With r²SCAN, we obtain for a (001) slab of SbSeSi4Zr3 [Amm2, No. 38] (remark: on the first side of (001), next to Se and Zr) an energy barrier for dissociating gaseous H2 on the surface (r²SCAN) of 1.93 eV, a r2SCAN TS energy for H2 dissociation relative to the gas-phase molecule and clean surface of 1.93 eV and a r²SCAN co-adsorption energy of adjacent H2 fragments of 1.66 eV.
With r²SCAN, we obtain for a (010) slab of BaGe3Sr [Cmcm, No. 63] (remark: on (010), next to Ge and Sr) an energy barrier for dissociating gaseous H2 on the surface (r²SCAN) of 0.38 eV and a r2SCAN TS energy for H2 dissociation relative to the gas-phase molecule and clean surface of 0.38 eV.
With r²SCAN, we obtain for the (001) surface of RhPdAuIn2 [Pmc21] (remark: on the RhIn side of (001), nearest to Rh) an energy barrier for dissociating gaseous H2 on the surface (r²SCAN) of 0.12 eV.
With r²SCAN, we obtain for a (001) slab of Bi2Hf2NaTa4 [Amm2, No. 38] (remark: on the Na side of (001), nearest to Na) an energy barrier for dissociating gaseous H2 on the surface (r²SCAN) of 1.45 eV, a r²SCAN co-adsorption energy of adjacent H2 fragments of 0.02 eV and a r2SCAN TS energy for H2 dissociation relative to the gas-phase molecule and clean surface of 1.45 eV.
Calculations on a (010) slab of Ge7HfSe7Y13 [C2, No. 5] with r²SCAN (remark: on the first side of (010), with the saddle 0.02 eV below the gas) yield an energy barrier for dissociating gaseous H2 on the surface (r²SCAN) of 0 eV.
With r²SCAN, we obtain for the (001) surface of Zr3Ge2AsSeS2 [P-4m2] (remark: on (001), next to Se and Zr) an energy barrier for dissociating gaseous H2 on the surface (r²SCAN) of 2.01 eV, a r2SCAN TS energy for H2 dissociation relative to the gas-phase molecule and clean surface of 2.01 eV and a r²SCAN co-adsorption energy of adjacent H2 fragments of 1.74 eV.
With r²SCAN, we obtain for a (0001) slab of Mo2N6Pd2Ta5 [R3m, No. 160] (remark: on (0001), with the saddle 0.12 eV below the gas) an energy barrier for dissociating gaseous H2 on the surface (r²SCAN) of 0 eV.
Calculations on a (120) slab of AlInPd4 [Pmn21, No. 31] with r²SCAN (remark: on (120), with the saddle 0.19 eV below the gas) yield an energy barrier for dissociating gaseous H2 on the surface (r²SCAN) of 0 eV.
Calculations on a (010) slab of In4Se3 [Pnnm, No. 58] with r²SCAN (remark: on (010), next to In) yield an energy barrier for dissociating gaseous H2 on the surface (r²SCAN) of 1.32 eV, a r²SCAN co-adsorption energy of adjacent H2 fragments of 0.64 eV and a r2SCAN TS energy for H2 dissociation relative to the gas-phase molecule and clean surface of 1.32 eV.
With r²SCAN, we obtain for a (10-10) slab of K5PS [P63/mmc, No. 194] (remark: on (10−10), next to K and P) an energy barrier for dissociating gaseous H2 on the surface (r²SCAN) of 0.09 eV, a r2SCAN TS energy for H2 dissociation relative to the gas-phase molecule and clean surface of 0.09 eV and a r²SCAN co-adsorption energy of adjacent H2 fragments of -0.45 eV.
Calculations on a (0001) slab of CHf2Sn2 [P63/mmc, No. 194] with r²SCAN (remark: on (0001), next to Sn) yield an energy barrier for dissociating gaseous H2 on the surface (r²SCAN) of 0.72 eV, a r2SCAN TS energy for H2 dissociation relative to the gas-phase molecule and clean surface of 0.72 eV and a r²SCAN co-adsorption energy of adjacent H2 fragments of 0.01 eV.
With r²SCAN, we obtain for the (101) surface of Zn2SiS4 [I-42m] (remark: on (101), next to S and Zn) an energy barrier for dissociating gaseous H2 on the surface (r²SCAN) of 0.7 eV, a H2 dissociation barrier relative to the adsorbed molecule at the r2SCAN level of 0.79 eV, a r2SCAN TS energy for H2 dissociation relative to the gas-phase molecule and clean surface of 0.70 eV and a r²SCAN co-adsorption energy of adjacent H2 fragments of 0.55 eV.